Calculated properties

amorphous SiO2 with 4.1 F per nm², etch step (*O)SiF3 + COF2(g) → *OCOF + SiF4(g) (COF2 breaking the last Si-O back bond; once the site has reacted with 2 HF), at the Si that starts bonded to F at 1.56, F at 1.57, F at 1.57 and O at 1.60 Å, whose 1.60 Å bond breaks, 1.45 nm² cell
functional: HSE06-D3(BJ)//r²SCAN+rVV10 with a ωB97M-V cluster correction
remark: not checked against measurements; one patch of a glass that a learned potential made; one site of one small amorphous model; the surface is metastable, as it has a lower form
adsorption energy of the pre-reaction complex (negative if exothermic): -0.32 eV
reaction energy from separated reactants to separated products: 0.23 eV
ΔE (separated reactants → adsorbed products): -0.17 eV